Simulation summary

[ωB97M-V/SMD//B3LYP-D4 with no outer waters] aqueous [Fe(C2H7NO)2(H2O)2]²⁺, octahedral, quintet, ligand bound by 2 alcohol OH and 2 amine N, protonated at coordinated alcohol O ×2; ligand, in any protonation state: ethanolamine: lowest Wiberg bond order from iron to the ligand's amine N = 0.21, maximum Fe–N_amine Wiberg bond order to the ligand = 0.22, lowest Wiberg bond order from Fe to the ligand's alcohol OH = 0.12, highest Wiberg bond order from Fe to the ligand's alcohol OH = 0.14, WBI_min(Fe–OH2) = 0.15, largest Fe–water Wiberg bond order = 0.16